DFT results

r2SCAN gives Fe7Co12Si5 (space group C2/m) an energy of formation of -0.38 eV per atom.
r2SCAN gives Ba3O7Te2 (space group P2/c) an energy of formation of -2.18 eV per atom.
r²SCAN+rVV10 predicts that YLaS2F2 (space group P63mc) has an energy of formation of -3.35 eV per atom.
r2SCAN predicts that AlW2GeSi2 (space group P4mm) has an energy of formation of -0.18 eV per atom.
r2SCAN predicts that Rh6FeB3 (space group Cm) has an energy of formation of -0.29 eV per atom.
rev-vdW-DF2 gives Pb2BaAs2 (space group R-3m) an energy of formation of -0.58 eV per atom.
HSE06 gives double perovskite PtNiLa2O6 an energy of formation of -2.31 eV per atom.
r2SCAN predicts that InMnRu2 (space group Fm-3m) has an energy of formation of -0.04 eV per atom.
HSE06 predicts that ScAlSeS2 (space group Cmc21) has an energy of formation of -1.60 eV per atom.
r2SCAN predicts that PtY2LuC (space group C2/m) has an energy of formation of -0.77 eV per atom.
r2SCAN gives LiMg2AlO4 (space group Pmc21) an energy of formation of -2.89 eV per atom.
r2SCAN gives AlInCd4Mg12Tl2Se18 (space group Pm) an energy of formation of -1.15 eV per atom.